Calculations on Be$_{i}$ in Ni$_{7}$Si$_{3}$ (C2/m) with r2SCAN yield a change in cell volume induced by one extra beryllium atom of 12.1 Å³ and a net spin moment change of the simulation cell after inserting one beryllium atom of 0.00 Bohr magnetons.
Calculations on Be$_{i}$ in orthorhombic manganese germanium nitride with r2SCAN yield a change in cell volume induced by one extra beryllium atom of 12.0 Å³ and a net spin moment change of the simulation cell after inserting one beryllium atom of 0.00 Bohr magnetons.
With r2SCAN, we obtain for Be$_{i}$ in A15 Nb$_{3}$Si a change in cell volume induced by one extra beryllium atom of 12.9 Å³ and a net spin moment change of the simulation cell after inserting one beryllium atom of 0.00 Bohr magnetons.
With r2SCAN, we obtain for interstitial Be in Sr2GeO4 (Pna21) a change in cell volume induced by one extra beryllium atom of 20.9 Å³ and a net spin moment change of the simulation cell after inserting one beryllium atom of 0.00 Bohr magnetons.
With r2SCAN, we obtain for interstitial Be in V3B2 (P4/mbm) (remark: with one B atom pushed out of its site) a change in cell volume induced by one extra beryllium atom of 11.8 Å³.
Calculations on Be$_{i}$ in Ni$_{4}$ScGe$_{2}$ (P4$_{2}$/mnm) with r2SCAN yield a change in cell volume induced by one extra beryllium atom of 7.8 Å³ and a net spin moment change of the simulation cell after inserting one beryllium atom of 0.00 Bohr magnetons.